Simulation summary

evGW0 from r2SCAN run on thallium chloride TlCl2 (I41/a) finished: evGW0 direct band gap = 4.55 eV
evGW0 from r2SCAN run on CdAg2SiTeS3 (Cm) finished: evGW0 direct band gap = 2.00 eV
evGW0 from r2SCAN run on zinc gallium oxide ZnGa2O4 (R-3) finished: evGW0 direct band gap = 5.25 eV
evGW0 from r2SCAN run on potassium lithium zinc oxide KLiZnO2 (C2/m) finished: evGW0 direct band gap = 5.19 eV